DFT results

compound & space group & case & theory & remark & result \\
\hline
Ta$_{2}$V$_{3}$W & R$\bar{3}$m, no. 166 & Ta$_{\mathrm{W}}^{×}$, 24-atom cell, from the pure elements & PET-MAD-S 1.6 (machine-learned potential) & - & formation energy 0.5 eV \\
Zr$_{2}$Ni$_{2}$Au & P4/mbm, no. 127 & - & SCAN+rVV10 & - & density of states within about 0.4 eV of the Fermi level 0.619 states/eV per atom \\
V$_{4}$GaGe & P4/mmm, no. 123 & As$_{\mathrm{Ge}}$, 1 in 4 & N12 & - & density of states within about 0.4 eV of the Fermi level 0.775 states/eV per atom \\
orthorhombic AgCNS & Pnnm, no. 58 & W$_{\mathrm{Ag}}$, 1 in 8 & DFT-PBEsol & doubtful: the result may have an error that comes from the set-up or the analysis & largest spin moment on one atom 0.250 μB \\
GaAsS3Se & P1 & - & DFT-HSE06 & - & computed widest gap near the Fermi level 2.498 eV; computed gap between filled and empty levels 2.498 eV \\
ferrous pyrophosphate (Fe$_{2}$P$_{2}$O$_{7}$) & P2$_{1}$/c, no. 14 & (010) slab, 9.8 Å film & DFT-PBEsol & - & surface energy 0.6 J/m² \\
MgYRh & Pnma, no. 62 & (010) slab, 8.1 Å film & optB88-vdW & - & work function 3.5 eV \\
beryllium diphosphide (BeP$_{2}$) & P4$_{1}$2$_{1}$2, no. 92 & (001) slab, 4.2 Å film & DFT-PBEsol & - & surface energy 0.9 J/m² \\
FePd$_{4}$Co$_{4}$ & C2/m, no. 12 & - & MACE-MPA-0 (machine-learned potential) & - & formation energy 0.0 eV per atom \\
ordered Hg$_{0.25}$Zn$_{0.5}$Cd$_{0.25}$S & Pm, no. 6 & - & PET-MAD-S 1.6+D3(BJ) (machine-learned potential) & - & volume 22 Å³ per atom \\
Sr$_{2}$RuH$_{6}$ & Fm$\bar{3}$m, no. 225 & (110) slab, 8.0 Å film & DFT-r2SCAN & - & ionization potential 4.0 eV \\
Na$_{5}$HCl$_{4}$ & I4/mmm, no. 139 & - & TPSS & - & mean electron effective mass 0.43 electron masses \\